Simulation summary

Task: estimate the r²SCAN result for an O atom (bonded to 1 In, 1 Ga and 2 Zn; 3.08 Å from the defect) at interstitial H (charge +1; as a hydroxyl; nearest metals Ga at 2.5 Å, Zn at 2.7 Å, In at 2.9 Å, Ga at 3.0 Å and In at 3.0 Å) in a-InGaZnO₄ (low density, 5.24 g/cc) (remark: not checked against measurements; a learned potential made the glass; without the cell's charged background, about 0.2 eV higher per unit of positive charge; with the core hole its sign may differ).
Answer: O 1s binding energy shift in the initial-state approximation, relative to the O mean in the pristine film 0.34 eV and initial-state ΔBE(O 1s) vs. the same atom without the defect 0.07 eV